Simulation summary

MACE-MPA-0 (machine-learned potential) predicts that V2Fe3Pt3 (space group C222) has an enthalpy of formation of -0.3 eV/atom. GAM predicts that the (010) face of alpha-lead dioxide (space group Pbcn, #60) (film thickness 11.9 Å) has an electron affinity (EA) of 6.9 eV. PBEsol gives a potassium-for-barium substitution (14-fold site) in Ba5P4 (space group Cmce, #64) (sublattice concentration 1/20) a substitution energy E_sub of 1.3 eV. PBEsol predicts that LaPt3Sb (space group I4mm, #107) has a N(E) within ~0.4 eV of E_F of 0.495 states/eV per atom. PBEsol gives Pt substituting for Pd (5-fold site) in La2Pd3ZnSn4 (space group C222) (1 in 9) a cell parameter a of 6.348 Å, a unit cell dimension b of 6.358 Å, a c lattice constant of 10.99 Å, a ⟨d_NN⟩ (dopant site, 5-fold coordination) of 2.672 Å and a volumetric strain based on volume per atom of 0.051 %. HISS gives the (010) face of silver gallium telluride (space group P21/c, #14) (film thickness 12.2 Å) an ionisation energy of 6.0 eV. PBEsol predicts that Cu substituting for Mo (site 1 of 2) in MoN (space group P31c) (1 in 16) has a N(E) within ~0.4 eV of E_F of 0.438 states/eV per atom. r²SCAN predicts that an aluminum-for-germanium substitution in copper cobalt germanium sulfide (space group I-42m, #121) (sublattice concentration 1/4) (remark: not the ground state) has a substitution energy E_sub of -2.0 eV. HSEsol predicts that MgSSe2Zn2 (space group P3m1, #156) has a computed minimum vertical band gap of 2.434 eV. PBEsol predicts that the (110) face of L21 GaNi2Sc (film thickness 4.2 Å) has a work function φ of 3.5 eV. SevenNet-0 (machine-learned potential) predicts that a neutral indium-site vacancy in Al5In2Sb7 (space group I-4m2, #119) (pure-element reservoirs, 28-atom supercell) has an E_form of 1.3 eV. PET-MAD-S 1.6 (machine-learned potential) predicts that Ag5F8La (space group I-4m2, #119) has a G_Hill of 7.66 GPa, a Hill-averaged Young's modulus of 22.17 GPa, a stiffness matrix element C11 of 79.40 GPa, a stiffness matrix element C12 of 54.12 GPa, a stiffness matrix element C13 of 64.89 GPa and a stiffness matrix element C33 of 118.2 GPa. r²SCAN gives BMgMnY2 (space group P4/mmm, #123) a compression modulus of 64 GPa. HSE06 predicts that Cd2PdPt3Y2 (space group Cm, #8) has a N(E) within ~0.4 eV of E_F of 0.342 states/eV per atom. r²SCAN gives a germanium-for-arsenic substitution (5-fold site) in As4Ca2Ni3 (space group P4mm, #99) (sublattice concentration 1/16) a cell parameter a of 4.063 Å, a c lattice constant of 9.600 Å, a ⟨d_NN⟩ (dopant site, 5-fold coordination) of 2.387 Å and a volumetric strain based on volume per atom of 0.145 %. HSE06 gives a neutral Ru-on-Al antisite (site 1 of 2) in Ti5Ru8Al3 (space group P2/m) (32-atom cell) a N(E) within ~0.4 eV of E_F of 0.320 states/eV per atom. HSE06 predicts that neutral antisite tantalum on the vanadium sublattice in C3HfTaV (space group P3m1, #156) (supercell of 24 atoms) has a N(E) within ~0.4 eV of E_F of 0.236 states/eV per atom. r²SCAN+D4 predicts that AsSr2 (space group I4/mmm, #139) has an enthalpy of formation of -1.0 eV/atom. r²SCAN predicts that the (0001) surface of Nb2Co3Zn2 (space group R-3m) (12.6 Å film) has a computed band gap of 0.0 eV. HSE06 gives neutral antisite rhodium on the palladium sublattice (next to 6 Pd and 6 Rh) in Pd7Rh2 (space group P-31m, #162) (27-atom host supercell, Pd-rich regime) (remark: doubtful: it includes the strain energy of another functional's geometry) an E_form of -0.2 eV. LDA predicts that a silver-for-cadmium substitution (site 2 of 2) in ordered Cd0.6Hg0.4Se (space group Cm, #8) (sublattice concentration 1/9) (remark: doubtful: it includes the strain energy of another functional's geometry) has a substitution energy E_sub of 1.4 eV. HSE12s predicts that the (100) face of Al3O6Y (space group C2/c, #15) (film thickness 9.6 Å) (remark: doubtful: it includes the strain energy of another functional's geometry) has a surface energy per unit area of 2.1 J m⁻². PBEsol gives the (100) surface of Ti3PdAl2 (space group Cmmm) (9.5 Å film) a surface energy per unit area of 2.0 J m⁻². BEEF-vdW predicts that an indium-for-tin substitution in ordered Sr0.5Ca0.5Ni2Sn (space group P-6m2, #187) (sublattice concentration 1/8) has a N(E) within ~0.4 eV of E_F of 0.661 states/eV per atom. DSH gives an aluminum-for-magnesium substitution in AtBrMg (space group C2/m, #12) (sublattice concentration 1/12) (remark: doubtful) a computed maximum gap around the Fermi energy of 1.833 eV. r²SCAN gives Cd3PbS4 (space group Pm, #6) a cell parameter a of 7.130 Å, a unit cell dimension b of 4.179 Å and a c lattice constant of 7.340 Å. HISS predicts that the (110) face of AuPt3Zn4 (space group P4/mmm, #123) (film thickness 10.1 Å) has a computed band gap of 0.0 eV. r²SCAN predicts that a two-dimensional structure of SbSe4Ti has a work function φ of 5.7 eV. MS1 gives the (110) face of RhTa4 (space group I4/m, #87) (film thickness 15.1 Å) a work function φ of 4.0 eV. OFR2 predicts that a (110) film of Zr2NbIn (about 12 Å thick) has a N(E) within ~0.2 eV of E_F of 1.151 states/eV per atom. PET-OMat-S (machine-learned potential) predicts that Ni2ZrGe2 (space group I4/mmm) has a minimum optical phonon frequency ω_min at the Γ point (imaginary modes negative) of 102.6 1/cm. PET-MAD-S 1.6 (machine-learned potential) gives a gold-for-tantalum substitution in M'-type lutetium tantalate (sublattice concentration 1/4) a substitution energy E_sub of 12.5 eV.